Simulation summary

We ran DFT (r2SCAN) on Au<sub>6</sub>Al<sub>2</sub>Sn (C2/m, #12) and found that its absorption of a small sphere in water (400 to 700 nm) is 16 μm²/μm³ and its absorption of a small sphere in water (700 to 1350 nm) is 2.6 μm²/μm³.
When Ti<sub>2</sub>MnIr<sub>2</sub>AuAl<sub>2</sub> (P-4m2, #115) is calculated with DFT (r2SCAN), the absorption of a small sphere in water (400 to 700 nm) is 9.1 μm²/μm³ and the absorption of a small sphere in water (700 to 1350 nm) is 4.4 μm²/μm³.
When Hf<sub>3</sub>Ti<sub>4</sub>TaN<sub>8</sub> (R-3m, #166) is calculated with DFT (r2SCAN), the absorption of a small sphere in water (400 to 700 nm) is 52 μm²/μm³ and the absorption of a small sphere in water (700 to 1350 nm) is 1.4 μm²/μm³.
We ran DFT (r2SCAN) on Y3Cu4Al2 (C2/m) and found that its absorption of a small sphere in water (400 to 700 nm) is 27 μm²/μm³ and its absorption of a small sphere in water (700 to 1350 nm) is 4.7 μm²/μm³.
When TiTaMoRu (P4mm, #99) is calculated with DFT (r2SCAN), the absorption of a small sphere in water (400 to 700 nm) is 10 μm²/μm³ and the absorption of a small sphere in water (700 to 1350 nm) is 4.3 μm²/μm³.
When Hf<sub>3</sub>Pd<sub>4</sub>Ge<sub>2</sub>Si<sub>2</sub> (Immm, #71) is calculated with DFT (r2SCAN), the absorption of a small sphere in water (400 to 700 nm) is 12 μm²/μm³ and the absorption of a small sphere in water (700 to 1350 nm) is 4.5 μm²/μm³.
We ran DFT (r2SCAN) on Pt<sub>2</sub>ZrGa (Fm-3m, #225) and found that its absorption of a small sphere in water (400 to 700 nm) is 20 μm²/μm³ and its absorption of a small sphere in water (700 to 1350 nm) is 6.4 μm²/μm³.
When TiMoFe<sub>4</sub> (F-43m, #216) is calculated with DFT (r2SCAN), the absorption of a small sphere in water (400 to 700 nm) is 11 μm²/μm³ and the absorption of a small sphere in water (700 to 1350 nm) is 3.4 μm²/μm³.